Simulation summary

Calculations on intact adsorbed AlMe2Cl on dried amorphous SiO2, with strained, exposed Si and 1.4 free OH per nm² (coverage 0.69 per nm²) with r2SCAN on r2SCAN+rVV10 geometries (remark: one small patch, and a learned potential made the glass; the surface is metastable, as it has a lower form; at best metastable, as a reacted form is lower) yield an adsorbate-induced VL shift vs. the surface before adsorption of -0.32 eV.

Calculations on the adsorbed product of the step Si-H* + Si2Cl6 → Si-Si(SiCl3)Cl2* + HCl (SiCl3 = trichlorosilyl) on 2×1-reconstructed Si(100) slab with both atoms of every dimer singly H-terminated (surface coverage 0.85 nm⁻²) with r2SCAN on r2SCAN+rVV10 geometries (remark: the product may have lower forms) yield an adsorbate-induced VL shift vs. the surface before adsorption of 0.30 eV.

Calculations on intact adsorbed NH on amorphous Al$_{2}$O$_{3}$ surface at a coverage of 7.2 OH per nm² (surface coverage 0.90 nm⁻²) with r2SCAN on r2SCAN+rVV10 geometries (remark: one small patch, and a learned potential made the glass; the surface is metastable, as it has a lower form; at best metastable, as a reacted form is lower; a bond of the surface opens) yield an adsorbate-induced VL shift vs. the surface before adsorption of 0.19 eV.

With r2SCAN on r2SCAN+rVV10 geometries, we obtain for intact adsorbed ZnEt2 on bare monoclinic HfO2(-111) (coverage 0.76 per nm²) an adsorbate-induced VL shift vs. the surface before adsorption of -0.28 eV.

Calculations on the adsorbed product of the step O-H* + Hf(NMe2)4 → O-Hf(NMe2)3* + HNMe2 on OH-terminated MgO(111) with a bridging OH density of 13.1 nm⁻² (surface coverage 1.09 nm⁻²) with r2SCAN on r2SCAN+rVV10 geometries (remark: the product may have lower forms) yield an adsorbate-induced VL shift vs. the surface before adsorption of 1.79 eV.

With r2SCAN on r2SCAN+rVV10 geometries, we obtain for the adsorbed product of the step N-SiH2(NEt2)* + H → N-SiH2(NEtCHMe)* + H2 (earlier: SiH2(NEt2)2 binds at N-H and loses NEt2 as HNEt2) on (0001) face of beta-Si$_{3}$N$_{4}$ bearing 6.0 NH$_{2}$ and 6.0 NH species per square nanometre (surface coverage 0.67 nm⁻²) (remark: the product may have lower forms) an adsorbate-induced VL shift vs. the surface before adsorption of 0.29 eV.